Calculations on a Si atom (bonded to 4 O at 1.61 to 1.63 Å; 4.9 Å into the amorphous SiO2 from the interface) in a stack of model 2 of the SiO2/Si(001) interface with r2SCAN ΔSCF on HSE06 geometries (remark: atoms' shifts narrowly missed their lab check; one small model of the interface; the frozen core made Si's shifts 12% too large in test molecules; includes this model's interface dipole) yield a core-level Si 2p binding-energy shift (relative to the mean line inside the Si) of 4.36 eV.